Simulation summary

GGA-PBEsol gives NiPd2 (space group No. 139) (ferromagnetic order) a single-crystal elastic constant C13 of 182.8 GPa, a single-crystal elastic constant C33 of 253.6 GPa, a single-crystal elastic constant C44 of 114.9 GPa, a largest local magnetic moment (spin contribution) of 0.882 μB, a Poisson's ratio νH in the Hill approximation of 0.336 and a vL (polycrystal) of 5.224 km s⁻¹.
GGA-PBEsol predicts that thorium nitride fluoride (ThNF) (space group No. 166) has a single-crystal elastic constant C13 of 94.08 GPa, a single-crystal elastic constant C33 of 214.5 GPa, a single-crystal elastic constant C44 of 66.29 GPa, a Poisson's ratio νH in the Hill approximation of 0.304, a vL (polycrystal) of 4.958 km s⁻¹ and an isotropic aggregate VS of 2.631 km s⁻¹.
r²SCAN gives Co2HfIr2Tl2Zr (space group No. 115) a single-crystal elastic constant C13 of 147.0 GPa, a single-crystal elastic constant C33 of 214.4 GPa, a single-crystal elastic constant C44 of 86.69 GPa, a largest local magnetic moment (spin contribution) of 1.469 μB, a Poisson's ratio νH in the Hill approximation of 0.343 and a vL (polycrystal) of 4.138 km s⁻¹.
GGA-PBEsol predicts that AsLuSbY (space group No. 160) has a single-crystal elastic constant C13 of 55.28 GPa, a single-crystal elastic constant C33 of 118.8 GPa, a single-crystal elastic constant C44 of 66.17 GPa, a Poisson's ratio νH in the Hill approximation of 0.245, a vL (polycrystal) of 4.240 km s⁻¹ and an isotropic aggregate VS of 2.464 km s⁻¹.